Relaxed structures from a DFT study of C on Si's site next to Ga on Si's site in SiC (P63mc); 4H polytype, on the Si site with 4 C at 1.89 to 1.90 Å and the Si site with 4 C at 1.88 to 1.89 Å

They can include metastable forms, forms that only their symmetry keeps from distorting, and reference structures, such as a clean host or a free molecule. Many lattices were held, and may come from another functional. Learned potentials proposed many of the starting structures, and made any amorphous part.

A supercell with the defect (81 C, 1 Ga and 78 Si atoms, charge -1), relaxed in r2SCAN:
160
Lattice="-6.1558 10.6622 0 7.6948 -2.6655 -10.0772 -12.3116 -5.3311 0" pbc="T T T"
Si 0.054 -5.343 -10.07
Si 1.577 -2.701 -10.075
Si 4.572 -2.722 -10.06
Si -7.699 2.664 -10.075
Si -4.601 2.717 -10.07
Si -0.072 5.32 -10.06
C -3.071 5.335 -10.041
C -3.089 5.325 -8.367
C -6.157 -5.335 -8.194
C -3.077 -5.331 -8.189
C -7.696 -2.663 -8.194
C -4.617 -2.666 -8.19
C -1.538 -2.665 -8.19
C 1.541 -2.663 -8.192
C 4.615 -2.655 -8.173
C -9.237 0 -8.188
C -6.156 0.003 -8.19
C -3.078 0.001 -8.191
C -0.001 0 -8.19
C 3.08 0.003 -8.187
C -10.776 2.665 -8.189
C -7.697 2.665 -8.185
C -4.622 2.665 -8.189
C -1.537 2.666 -8.193
C 1.541 2.665 -8.188
C -6.159 5.328 -8.189
C 0.008 5.325 -8.174
Si -4.618 -6.219 -7.557
Si -6.161 -3.558 -7.564
Si -3.077 -3.554 -7.553
Si 0.003 -3.555 -7.563
Si -7.695 -0.888 -7.558
Si -4.617 -0.888 -7.554
Si -1.541 -0.889 -7.553
Si 1.54 -0.889 -7.56
Si 4.616 -0.887 -7.551
Si -9.238 1.777 -7.557
Si -6.157 1.777 -7.553
Si -3.079 1.782 -7.564
Si -0.001 1.779 -7.56
Si 3.079 1.779 -7.556
Si -7.696 4.443 -7.553
Si -4.606 4.449 -7.598
Si 1.537 4.44 -7.552
Si -1.555 4.452 -7.602
Si -3.078 7.091 -7.601
Si -0.004 7.107 -7.558
C -7.694 -6.217 -5.654
C -9.233 -3.551 -5.658
C -6.166 -3.559 -5.68
C -3.079 -3.552 -5.664
C -10.772 -0.89 -5.658
C -7.694 -0.888 -5.66
C -4.618 -0.888 -5.664
C -1.541 -0.889 -5.661
C 1.539 -0.888 -5.665
C -12.309 1.78 -5.663
C -9.235 1.777 -5.661
C -6.157 1.776 -5.656
C -3.079 1.783 -5.679
C -0.001 1.779 -5.665
C -10.773 4.446 -5.659
C -7.698 4.444 -5.656
C -4.607 4.45 -5.69
C -1.552 4.452 -5.691
C -6.152 7.106 -5.679
C -3.077 7.095 -5.69
Si -9.234 -5.33 -5.035
Si -6.154 -5.325 -5.026
Si -10.773 -2.666 -5.034
Si -7.689 -2.665 -5.028
Si -4.628 -2.671 -5.04
Si -1.532 -2.67 -5.026
Si -9.232 -0.001 -5.036
Si -6.15 -0.007 -5.025
Si -3.079 0.008 -5.026
Si -0.004 -0.001 -5.037
Si -10.772 2.669 -5.037
Si -7.694 2.667 -5.032
Si -4.612 2.67 -5.047
Si -1.544 2.672 -5.05
Si -9.238 5.341 -5.025
Si -6.15 5.333 -5.047
Si -3.079 5.332 -5.047
Si -0.004 5.332 -5.05
Si -4.615 7.992 -5.05
Si -1.54 7.994 -5.047
C -4.7 -2.714 -3.207
C -12.309 0.003 -3.156
C -0.002 -0.002 -3.151
C -3.08 0.09 -3.177
C -13.847 2.664 -3.153
C -4.623 2.679 -3.156
C -1.529 2.681 -3.155
C -6.147 5.318 -3.156
C -3.074 5.333 -3.156
C -7.617 7.949 -3.177
C -4.599 7.996 -3.156
C -9.235 -5.331 -3.147
C -10.772 -2.665 -3.145
C -7.698 -2.662 -3.131
C -9.232 -0.001 -3.148
C -6.15 -0.012 -3.131
C -10.77 2.668 -3.149
C -7.697 2.664 -3.143
C -12.311 5.327 -3.131
C -9.242 5.343 -3.13
Si -10.779 -4.447 -2.519
Si -7.696 -4.443 -2.513
Si -12.309 -1.774 -2.523
Si -9.229 -1.78 -2.516
Si -6.118 -1.809 -2.492
Ga -3.104 -1.793 -2.471
Si -13.848 0.89 -2.524
Si -10.769 0.89 -2.523
Si -7.686 0.88 -2.516
Si -4.603 0.898 -2.526
Si -1.554 0.889 -2.531
Si -15.386 3.552 -2.522
Si -12.309 3.558 -2.52
Si -9.235 3.565 -2.516
Si -6.152 3.555 -2.523
Si -3.076 3.555 -2.526
Si -7.679 6.226 -2.526
Si -4.615 6.219 -2.527
Si -10.782 6.267 -2.492
Si -6.161 8.87 -2.531
C -10.779 -4.448 -0.622
C -5.987 -1.874 -0.551
C -12.307 -1.787 -0.625
C -9.198 -1.78 -0.621
C -13.843 0.898 -0.627
C -10.768 0.888 -0.626
C -7.679 0.866 -0.622
C -4.615 0.894 -0.624
C -1.566 0.851 -0.628
C -15.402 3.554 -0.624
C -12.298 3.586 -0.624
C -9.245 3.577 -0.622
C -6.154 3.554 -0.624
C -3.074 3.556 -0.628
C -13.857 6.216 -0.619
C -7.69 6.217 -0.625
C -4.618 6.219 -0.628
C -10.773 6.414 -0.552
C -6.201 8.878 -0.626
C -9.421 8.777 -0.447
Si -10.757 -2.671 0
Si -15.388 0.005 -0.005
Si -12.309 -0.004 -0.001
Si -9.225 -0.003 0.001
Si -0.017 -0.01 -0.006
Si -1.547 2.641 -0.006
Si -13.849 2.682 -0.001
Si -10.773 2.672 0
Si -7.693 2.666 -0.001
Si -4.615 2.663 -0.001
Si -6.159 5.332 -0.001
Si -9.246 5.382 0.001
Si -4.643 7.995 -0.003
